Q: What does r2SCAN+rVV10 give for Fe(110) grown on YN(100)?
A: The minimum interfacial distance is 1.99 Å and the interface dipole potential step ΔV is 2.10 eV.

Task: estimate the r2SCAN+rVV10 result for Fm-3m ScAs(100) on P-3m1 Cs2PtC2(10-10).
Answer: minimum interfacial distance 3.63 Å and interface dipole potential step ΔV 2.72 eV

Q: What does r2SCAN+rVV10 give for Ti₃Ge(110) grown on AlN(101̄0)?
A: The minimum interfacial distance is 2.01 Å and the interface dipole potential step ΔV is 0.43 eV.

Q: What does r2SCAN+rVV10 give for Pt(111) grown on GaF₃(0001)?
A: The minimum interfacial distance is 2.16 Å and the interface dipole potential step ΔV is -1.77 eV.

Q: What does r2SCAN+rVV10 give for Cmcm TiSi2(010) on Pm-3m KTaO3(100)?
A: The minimum interfacial distance is 1.95 Å.

Task: estimate the r2SCAN+rVV10 result for Pm-3m HoMg(100) on I41/a BaWO4(001).
Answer: minimum interfacial distance 2.13 Å and interface dipole potential step ΔV 0.29 eV

Task: estimate the r2SCAN+rVV10 result for Fe(110) grown on Y₃TaO₇(110).
Answer: minimum interfacial distance 2.10 Å and interface dipole potential step ΔV 2.12 eV

Q: What does r2SCAN+rVV10 give for LaBi(100) grown on InGaP₂(112) [zincblende (110)]?
A: The minimum interfacial distance is 2.64 Å and the interface dipole potential step ΔV is -0.77 eV.

Task: estimate the r2SCAN+rVV10 result for P63/mmc Ta4AlC3(0001) on Fm-3m CaF2(110).
Answer: minimum interfacial distance 1.81 Å and interface dipole potential step ΔV 3.02 eV

Q: What does r2SCAN+rVV10 give for PaN(100) grown on ZnAs₂(100)?
A: The minimum interfacial distance is 2.07 Å and the interface dipole potential step ΔV is -1.12 eV.

Q: What does r2SCAN+rVV10 give for PtSi(100) grown on ilmenite-type CaSnO₃(011̄2)?
A: The minimum interfacial distance is 1.65 Å and the interface dipole potential step ΔV is 1.18 eV.

Q: What does r2SCAN+rVV10 give for ScS(100) grown on ZnIn₂Se₄(100)?
A: The minimum interfacial distance is 2.71 Å and the interface dipole potential step ΔV is -2.25 eV.

Task: estimate the r2SCAN+rVV10 result for Co₂B(101) grown on Ge(100).
Answer: minimum interfacial distance 2.20 Å and interface dipole potential step ΔV -0.06 eV

Task: estimate the r2SCAN+rVV10 result for YCu₅(0001) grown on MgB₄(100).
Answer: minimum interfacial distance 2.03 Å

Q: What does r2SCAN+rVV10 give for BaAg₂(121) grown on Zr₂N₂S(0001)?
A: The minimum interfacial distance is 2.29 Å and the interface dipole potential step ΔV is -1.48 eV.

Task: estimate the r2SCAN+rVV10 result for TmIn₃(111) grown on cubic ZrO₂(111).
Answer: minimum interfacial distance 2.12 Å and interface dipole potential step ΔV -0.02 eV

Q: What does r2SCAN+rVV10 give for FeNi(001) grown on Ag₂BaSnS₄(001)?
A: The minimum interfacial distance is 2.14 Å and the interface dipole potential step ΔV is -0.29 eV.

Q: What does r2SCAN+rVV10 give for LaGa₂(101̄1) grown on InP(110)?
A: The minimum interfacial distance is 2.42 Å and the interface dipole potential step ΔV is -0.58 eV.

Task: estimate the r2SCAN+rVV10 result for Ti₃AlC₂(0001) grown on tetragonal ZrO₂(001).
Answer: minimum interfacial distance 2.07 Å and interface dipole potential step ΔV 1.03 eV

Q: What does r2SCAN+rVV10 give for SrHg(110) grown on InOF(100)?
A: The minimum interfacial distance is 2.31 Å and the interface dipole potential step ΔV is -2.59 eV.

Q: What does r2SCAN+rVV10 give for Pd₅B₂(100) grown on SnWO₄(010)?
A: The minimum interfacial distance is 2.31 Å and the interface dipole potential step ΔV is 0.58 eV.

Q: What does r2SCAN+rVV10 give for P4/mmm MnPt(001) on Fd-3m Si(100)?
A: The minimum interfacial distance is 2.42 Å and the interface dipole potential step ΔV is 0.04 eV.

Q: What does r2SCAN+rVV10 give for Pd₂Si(112̄1) grown on CuAlTe₂(110)?
A: The minimum interfacial distance is 2.36 Å and the interface dipole potential step ΔV is 0.46 eV.

Q: What does r2SCAN+rVV10 give for ZrS(001) grown on GaSb(110)?
A: The minimum interfacial distance is 2.90 Å and the interface dipole potential step ΔV is -1.14 eV.